Computed values

interfacial W in the Ir(111)/bcc-Ta(110) coincidence-lattice supercell, one solute atom per 0.77 nm², matched at 6:5 surface cells, rotated by 19.5°, Ta strained by 0.8% and -1.3%; r²SCAN (remark: this method missed its lab check; an idealized interface, with no sites tried inside the Ta; the conductor would break within itself first); Rice-Wang strengthening energy per solute atom (positive = strengthening, negative = embrittling), solute remaining on the Ta surface: 2.98 eV; work of separation with solute minus that without, per area (solute on the Ta side of the fracture): 0.62 J/m²
Na at the Σ5 (310)[001] symmetric tilt grain boundary in bcc Mo, one solute atom per 0.78 nm²; RPBE (remark: only its sign in r2SCAN was checked against measurements); effect of solute on work of separation, per solute atom, Rice-Wang (positive = cohesion-enhancing, negative = embrittling), ground-state solute site on either fracture surface: -3.38 eV
CH3C(CH3)CH3 adsorbed on the silicon-terminated (112) face of tetragonal WSi2 already carrying 14.5 silicon adatoms per square nanometer, 1.24 nm² cell; r2SCAN+rVV10//rev-vdW-DF2 (remark: the same calculation in rev-vdW-DF2 missed its lab check on clean surfaces; the surface itself rearranges; the layer rearranges into a lower form than its reference; an adsorbed state may be short-lived; the search may have missed a lower arrangement of the layer); formation energy relative to CH4(g) and H2(g): 1.25 eV; change in E_ads with respect to the pristine surface (positive = less strongly bound): -0.17 eV
β-Si3N4 in P6_3/m, #176, Os_Si, charge +2, spin 1, about Cs symmetry, nucleus: N with 2 Si at 1.80 Å and 1 Os at 1.89 Å, 1.89 Å from the atom with the most spin; HSE (remark: the ground state is unsure); site-projected net spin of p character (PAW sphere): 0.166 electrons
anatase TiO2:Ta (I41/amd) with Ta_Ti on 6.25% of Ti sites, 1.8×10²¹ cm⁻³, periodic array of neutral dopants, at the undoped r2SCAN lattice, no spin-orbit coupling; HSE06 on r2SCAN geometries (remark: not checked against measurements); doped-to-undoped band velocity ratio at the Fermi surface, corrected for supercell band folding: 1.08; Bloch spectral weight of the unfolded band at the Fermi level EF: 99 %; Ta character of the band at the Fermi surface: 3.1 %; band weight on replaced host atom (undoped, at FS): 6.0 %
rutile (TiO2), (H_i + H_i) complex, charge 0, spin 1, about C1 symmetry, nucleus: O with 3 Ti at 1.87 to 2.03 Å, 7.12 Å from the atom with the most spin; PBEsol on HSE06 geometries; isotropic part of the ¹⁷O hyperfine tensor: 1.86 MHz; anisotropic ¹⁷O hyperfine coupling constant b (A∥ = a + 2b): -0.90 MHz; atomic spin population (Voronoi partitioning): 0.011 electrons
pristine Si0.5Ge0.5(100) with buckled dimers in a p(2×2) arrangement, O atom (bonded to H and C) of intact adsorbed HCOOH, coverage 0.82 per nm²; r2SCAN on r2SCAN+rVV10 geometries (remark: one random arrangement of the alloy); ground-state partial charge on O from Bader analysis: -1.20 e
polar o-Hf0.5Zr0.5O2 with 3.12% of the cations replaced by Be and 1.56% of the O sites left vacant as compensation, (111) film at -2% biaxial strain, one quasi-random Zr16Hf15BeO63 cell, uniform polarization reversal with oxygen crossing the cation planes, through Pbcm; HSE06 on r2SCAN+rVV10 geometries; calculated electronic band gap (at the transition state): 5.21 eV
c-In2O3, Se_O, net spin 1 μB at charge +5 and 0 μB at charge +4; HSE06 + one-dimensional multiphonon theory (remark: it has rearranged away from the named sites; one charge is never the lowest (negative U); an unsure charge correction; from an extrapolated curve; other routes probably dominate; such values missed their lab check badly, and real capture can be far faster); electron trapping cross-section at 300 K, direct multiphonon mechanism, trap charge +5 before capture: 3.5e-21 cm²; electron trapping cross-section at 150 K, direct multiphonon mechanism, trap charge +5 before capture: 1.8e-22 cm²; electron trapping cross-section at 450 K, direct multiphonon mechanism, trap charge +5 before capture: 4.7e-20 cm²; direct multiphonon electron capture coefficient at 300 K for the defect in charge state +5: 8.7e-14 cm³/s; activation energy of the electron capture cross-section near 300 K, charge state +5: 0.15 eV
freestanding (111)-oriented Hf0.5Zr0.5O2 thin film 10 cation layers thick, cut from the ferroelectric orthorhombic Pca2_1 phase, polar axis c, Hf and Zr in alternate planes, with 4 H2O taken up on each face and 1 × (H⁺ taken off on the positive face and H⁺ added on the negative face) per 45 Å² cell; r2SCAN+rVV10 (remark: not checked against measurements); effective coordination number (ECN) in cation layer 1, counting from the positively polarised face: 6.9; effective coordination number (ECN) in cation layer 2, counting from the positively polarised face: 6.8; effective coordination number (ECN) in cation layer 3, counting from the positively polarised face: 6.8; effective coordination number (ECN) in cation layer 4, counting from the positively polarised face: 6.8; effective coordination number (ECN) in cation layer 5, counting from the positively polarised face: 6.8; effective coordination number (ECN) in cation layer 6, counting from the positively polarised face: 6.8
amorphous Al2O3/amorphous SiO2 heterostructure, interstitial O (charge -2; 0.4 Å into the amorphous SiO2 from the interface; nearest its centre are O at 0.0 Å, Si at 1.7 Å and Al at 1.9 Å) in a stack; PBEsol on HSE06 geometries (remark: atoms' shifts narrowly missed their lab check; one small model of the interface; includes a wider rearrangement of the stack; atoms move off their sites; a lower structure may be missing); defect-induced initial-state Al 2p core-level shift for one atom 3.3 Å from the defect center: -1.59 eV; defect-induced chemical shift of the oxygen 1s binding energy (initial state, one atom, lower-valued of 2 environments at 3.6 Å from the defect centre): -1.78 eV; initial-state O 1s BE shift due to the defect for the atom with the higher of 2 distinct values 3.6 Å from its center: -1.22 eV; defect-induced initial-state O 1s core-level shift for one atom 3.7 Å from the defect center: -0.64 eV
amorphous In-Ga-Zn oxide (In:Ga:Zn = 3:2:1), O atom (bonded to 1 In, 1 Ga and 2 Zn at 1.83 to 2.21 Å), defect-free, quenched sample 8; r²SCAN (remark: such values missed their lab check; a learned potential made the glass); ¹⁷O quadrupolar coupling constant C_Q: -4.08 MHz; electric-field-gradient (EFG) asymmetry η: 0.19
Sc/W-codoped HfO2 in the antipolar Pbca phase, 12.5 cation% Sc and 6.25 cation% W, stress-free, one quasi-random Hf26Sc4W2O64 cell; r2SCAN+rVV10 (remark: not checked against measurements); total energy difference with respect to the polar Pca2_1 polymorph: -12.7 meV per formula unit
wurtzite GaN in P63mc, Li on Ga's site next to a vacancy of N, charge +1, atom: Ga with 3 N at 1.86 to 1.88 Å, 2.3 Å from the defect; r2SCAN ΔSCF (remark: such values missed their lab check, which had only other elements); Ga 2p binding energy shift with respect to the pristine bulk: 1.34 eV; Ga 2p BE shift due to initial-state effects, relative to the perfect lattice: 1.48 eV; ΔEB(Ga 2p) due to final-state effects (vs. the pristine host): -0.14 eV
hydroxylated α-Al2O3(0001) surface with 15.3 nm⁻² of bridging OH, reaction O-H* + GeMe4 → O-GeMe3* + CH4 (first ligand exchange), 1.37 nm² cell; r2SCAN+rVV10 (remark: this method missed its lab check on barriers); E_act (adsorbed reactants → TS): 2.49 eV; energy of the activated complex with the isolated reactants taken as zero: 2.03 eV; transition-state energy relative to the adsorbed products: 1.55 eV; effective barrier with desorption included (largest climb from any state to a later one along the reaction path): 2.49 eV
3-layer stack of α-In2Se3-type Ga2Se3 (fourfold side up) in AcBbA BaCcB CbAaC stacking, sites lettered from the bottom, anions in capitals; optB86b-vdW (remark: not checked against measurements; rough, as the gap is nearly or fully closed; sensitive to the choice of valence shells); interlayer binding energy per van der Waals gap: 20.15 meV/Å²
NbAl3 in I4/mmm, #139, Ca dissolved, rich limits set by the pure elements or spontaneous vacancies, ignoring other compounds; RPBE on r2SCAN geometries (remark: the same calculation in r2SCAN missed its lab check); equilibrium activation energy Q for diffusion via Al vacancies in the Nb-rich limit, measured from its lowest-energy site: 2.78 eV; Q (V_Al mechanism, equilibrium, Al-rich, from the most stable site): 5.00 eV
As vacancy complexed with 2 H near the Al2O3/Ga-terminated GaAs(001) heterointerface, 1.7 Å into the GaAs from interface 1, the upper cation-terminated (001) face of GaAs against Al2O3; HSE (remark: one site in one model); net spin magnetic moment in charge state +1: 0.00 μ_B
polar o-HfO2 with 12.5% of the cations replaced by Tm and 3.12% of the O sites left vacant as compensation, stress-free, one quasi-random Hf28Tm4O62 cell, uniform polarization reversal through the tetragonal structure; r2SCAN+rVV10 (remark: this method missed its lab check; real films switch at far lower fields); intrinsic coercive field from the maximum slope of the switching path, forward: 9.7 MV/cm; intrinsic Ec from the steepest slope of the path (backward): 3.5 MV/cm
wurtzite BeO, Se_O; r2SCAN with HSE06 band edges (remark: a further charge may be stable; the carriers may be the host's own; a charge may not be stable); maximum stable charge state: 6 e
clean m-HfO2(-111), surface Hf atom (bonded to 6 O, and to N of the adsorbate; 0.9 Å below the adsorbate-free surface's top heavy atom) beside the adsorbed product of the step SiH2(NEt2)2 → SiH2(NEt2)* + NEt2*, coverage 0.76 per nm²; r2SCAN ΔSCF on r2SCAN+rVV10 geometries (remark: its lab check passed, but had no case like this; its calibration, in a metal, may not carry over; the product may have lower forms; less sure for a transition metal in a compound); Hf 4f7/2 core-level binding energy (CLBE, from the surface's pre-adsorption vacuum level, aligned to one measured peak): 21.88 eV
reaction Al(CH3CH(CH2)CH3)2(hfac)* → Al(CH3CH(CH2)CH3)(hfac)* + CH3CH(CH2)CH3* on Al/Cu-terminated θ-CuAl2(101), hfac: hexafluoroacetylacetonate; harmonic transition-state theory on RPBE//rev-vdW-DF2 (remark: the surface itself rearranges; the barrier may be far too high, as the top wasn't joined to the reactant; no saddle, as the path falls straight to the products; further bonds break past the saddle; the reactant is unbound in this method, so this means little); base-10 logarithm of the forward reaction rate constant in s⁻¹ at 200 °C: 9.6; base-10 logarithm of the forward reaction rate constant in s⁻¹ at 300 °C: 10.2; base-10 logarithm of the forward reaction rate constant in s⁻¹ at 400 °C: 10.6
a Si dangling bond (backed by three O) near the interface of SiO2 on Si0.75Ge0.25(001) strained to Si, 3.6 Å into the amorphous SiO2 from interface 2, total charge 0, reaction: Si-H + H2S → Si-SH + H2; r2SCAN + harmonic transition-state theory (remark: one path at one site in one model; only H's modes are counted; no tunnelling; not checked against measurements); forward-rate isotope ratio, H over D, at T = 125 °C: 3.0; forward-rate isotope ratio, H over D, at T = 400 °C: 2.1
Al3Sc in Pm-3m, #221, freestanding 1.3-nm-thick (110)-oriented thin film, 9 atomic layers, both faces Al-terminated, with 4.2 Cl atoms/nm² adsorbed in an ordered layer on the top face; RPBE on rescaled r2SCAN geometries (remark: this method missed its lab check on elements' work functions); work function Φ averaged over both faces: 4.16 eV
amorphous ternary oxide containing indium and gallium in a mole ratio of 1 to 1, O atom (bonded to 2 In and 2 Ga; 2.97 Å from the defect) at interstitial H (charge +1; as a hydroxyl; nearest metals Ga at 2.4 Å, Ga at 2.5 Å, In at 2.6 Å, In at 2.6 Å and In at 2.7 Å); r²SCAN (remark: not checked against measurements; a learned potential made the glass; without the cell's charged background, about 0.2 eV higher per unit of positive charge; with the core hole its sign may differ); initial-state O 1s core-level shift (CLS) from the mean O binding energy in the defect-free film: -0.13 eV; initial-state O 1s core-level binding energy shift relative to the same atom in the defect-free structure: -0.04 eV
RhSi in Pnma, #62, Be_Si; RPBE on r2SCAN geometries (remark: not checked against measurements); solution energy of Be relative to bulk Be and bulk Si: 1.04 eV
reactant complex of the gas-phase protolysis Ni(Me-amd)2 + N2H4 → Ni(Me-amd)(NH2NH) + HMe-amd, singlet; HMe-amd: N,N'-dimethylacetamidine, Me-amd: N,N'-dimethylacetamidinate; PBE0-D3(BJ)//ωB97X-D3(BJ) (remark: not checked against measurements); ΔH_298 with respect to the isolated reactants: -39.0 kJ mol⁻¹
second transition state in the aqueous cleavage of the Si-N bond of Si(OSi(OH)3)(OH)2-NHSiH3 (a cluster model of nitride with silica on it) by HO2⁻ (keeping its O-O bond), 3 further explicit waters, etchant at 1 mol/L, associative path; at this point: H transfer; ωB97M-V/SMD//B3LYP-D4; Wiberg bond index of the Si–N bond to the leaving group: 0.51; net atomic charge of the silicon centre from intrinsic atomic orbitals: 1.82 e; IAO charge q(N) of the leaving atom: -1.08 e
IrO2 in P4_2/mnm, #136, vacancy-mediated Ga diffusion, on Ir's site, paired with a vacancy of Ir, rich limits set by the pure elements or spontaneous vacancies, ignoring other compounds; r²SCAN (remark: this method missed its lab check; diffusion in real samples may be far faster); activation energy of diffusion with equilibrium vacancies, Ir-rich: 8.70 eV; activation energy of diffusion with equilibrium vacancies, O-rich: 5.84 eV
gaseous N(OH), name: hydroxonitrogen; binary-encounter-Bethe (BEB) theory on G0W0 levels//ωB97X-D3(BJ) (remark: not checked against measurements); electron-impact ionisation rate coefficient for Maxwellian electrons at kT = 2 eV: 4.6e-17 m³/s; electron-impact ionisation rate coefficient for Maxwellian electrons at kT = 3 eV: 4.3e-16 m³/s; electron-impact ionisation rate coefficient for Maxwellian electrons at kT = 5 eV: 3.3e-15 m³/s; electron-impact ionisation rate coefficient for Maxwellian electrons at kT = 10 eV: 2e-14 m³/s
aqueous-phase reaction of HF plus H3O⁺ with the aluminum silicate model cluster Al(OH)2(H2O)–OSi(OH)3 that breaks the Al–O bond, 3 further explicit waters, etchant at 1 mol/L, its parts already together, a path on which the metal first binds the new group; r2SCAN-D4/SMD//B3LYP-D4 (remark: this method missed its lab check; the change with temperature is unreliable; the metal has fewer neighbors than in many solids, so may react far more easily than its film; the metal may hold too few waters; ωB97M-V's barriers on metals are below measured ones; forms with a further bridge, which can be much lower, were left out); per-bond log10 TST rate (rate in s⁻¹) for 1 M preassociated etchant at T = 80 °C: 3.6
α-cristobalite SiO2(101) surface with 4.9 single silanol groups per nm², Cl atom (in Cl2H2O2W; bonded to W; accepting an H bond from O) of the adsorbed product of the step O-WCl3(OH)* + H2O → O-WCl2(OH)2* + HCl (earlier: WCl5 binds at O-H and loses Cl as HCl, then H2O replaces the grafted group's Cl with OH, releasing HCl), coverage 0.61 per nm²; PBEsol ΔSCF on r2SCAN+rVV10 geometries (remark: its lab check passed, but had no case like this; the product may have lower forms); Cl 2p3/2 core-level binding energy (CLBE, from the surface's pre-adsorption vacuum level, aligned to one measured peak): 204.25 eV